DFT results

| Crystal | Space group | System | Method | Remark | Ionization energy [eV] |
|---|---|---|---|---|---|
| HgZn4SeTe4(11-20) surface | No. 160 | 8.6 Å film | WC | - | 5.31 |
| Cs2UBr6(111) surface | No. 225 | 19.1 Å film | HSE | - | 6.25 |
| Pb3Sn2STe4(11-20) surface | No. 160 | 6.7 Å film | r²SCAN | - | 4.58 |
| Sb3AsS6 | No. 26 | two-dimensional (2D) nanosheet, 2 layers | r2SCAN+D3(BJ) | doubtful | 5.69 |
| NaAlP2Se6 | - | two-dimensional (2D) nanosheet | r2SCAN+rVV10 | - | 6.44 |
| CsLiPbSe2(001) surface | No. 12 | 9.8 Å film | r²SCAN | - | 3.92 |
| Cs2PtH4(100) surface | No. 136 | 12.2 Å film | r²SCAN | - | 4.33 |
| Li2PbO3 | - | slab model of the (010) surface, about 14 Å thick, with Cr for the outermost Pb | vdW-DF-cx | - | 6.17 |
| ordered In0.5Ga0.5S(100) surface | No. 11 | 12.7 Å film | rVV10 | - | 5.31 |
| Ba2CaMoO6(010) surface | No. 12 | 8.8 Å film | GGA-PBEsol | - | 5.28 |
| SrCdAsI | R-3m | sheet, 1 layer | HSE06+D3 | - | 5.92 |
| ordered ReS0.5Se1.5 | No. 2 | two-dimensional (2D) nanosheet, 3 layers | HISS | - | 6.02 |
| NbSe2I2 | No. 12 | two-dimensional (2D) nanosheet, 2 layers | TASK | - | 5.32 |
| MgCd2Hg2Te5(100) surface | No. 44 | 9.2 Å film | DFT-LDA | - | 5.40 |
| PbSbO2I(100) surface | No. 63 | 5.7 Å film | DFT-LDA | - | 6.43 |
| RbCaCl3(100) surface | No. 127 | 11.1 Å film | HSE12 | - | 8.27 |
| CuGa2AsSe2(110) surface | No. 36 | 11.9 Å film | SG4 | - | 4.61 |
| InAlS2 | C2 | (100) surface, 10.0 Å film | optB88-vdW | - | 4.85 |
| BaYNO(110) surface | No. 29 | 10.9 Å film | HISS | - | 2.82 |
| BaMgO2 | Pnma | (001) surface, 18.0 Å film | GGA-PBEsol | - | 4.90 |
| Ba2N2F(010) surface | No. 15 | 8.2 Å film | HSEsol | doubtful: this k-mesh is coarse for a metal | 1.62 |
| beta-RbCrCl3(100) surface | - | 6.0 Å film | SOGGA | not the ground state | 3.34 |
| CuI | - | neutral I on the Cu site in a sheet, 36-atom cell | HSE | doubtful: a label or description may not fit the structure that was computed | 5.65 |
| Mg2AgAlSe4(100) surface | No. 121 | 14.9 Å film | HSEsol | - | 6.54 |
| CaMgF4(001) surface | No. 15 | 7.8 Å film | GAM | - | 7.46 |
| Li2BaSiTe4(100) surface | No. 121 | 7.5 Å film | SOGGA | - | 5.52 |
| FeF2 | C2/m | (110) surface, 6.5 Å film | HSE | not the ground state | 5.45 |
| InSb3STe5 | No. 8 | two-dimensional (2D) nanosheet, 2 layers | r2SCAN+D4 | doubtful | 5.19 |
| In4GaNAs4 | I-4 | (100) surface, 4.5 Å film | DFT-LDA | - | 4.76 |
| ordered Rb0.2Na0.8I(100) surface | No. 12 | 13.4 Å film | GGA-PBEsol | - | 5.87 |
| Sr2SeBr2 | R-3m | sheet, 3 layers | r2SCAN+D3(BJ) | - | 7.02 |
| TlOCl | - | I incorporated on the Cl sublattice in a sheet, 1 in 8 | r2SCAN+rVV10 | doubtful | 7.45 |